monoclinic HfZrS<sub>4</sub> (#12), nanosheet, 3 layers by PET-OMat-S+D3(BJ) (machine-learned potential) -> cleavage energy E<sub>cl</sub> 0.4 J m-2
monoclinic WSeTe (#6), nanosheet, 2 layers by PET-OMat-S+D3(BJ) (machine-learned potential) -> cleavage energy E<sub>cl</sub> 0.6 J m-2
2H-MoTe<sub>2</sub> (#194), nanosheet, 2 layers by r2SCAN+rVV10 -> cleavage energy E<sub>cl</sub> 0.4 J m-2
SrFI (P4/nmm), sheet, 2 layers by PBE+D3(BJ) -> cleavage energy E<sub>cl</sub> 0.3 J m-2
α-GeSe, nanosheet, 3 layers by r2SCAN+rVV10 (remark: doubtful) -> cleavage energy E<sub>cl</sub> 0.5 J m-2
Sn5S3Se7 (Cm), sheet, 2 layers by PET-OMAD-S+D3(BJ) (machine-learned potential) -> cleavage energy E<sub>cl</sub> 0.6 J m-2
rhombohedral GeIn<sub>2</sub>Te<sub>4</sub> (#160), nanosheet, 2 layers by r2SCAN+rVV10 -> cleavage energy E<sub>cl</sub> 0.3 J m-2
monoclinic Ga<sub>3</sub>Te<sub>2</sub>Se (#8), nanosheet, 1 layer by PET-MAD-S 1.6+D3(BJ) (machine-learned potential) -> cleavage energy E<sub>cl</sub> 0.3 J m-2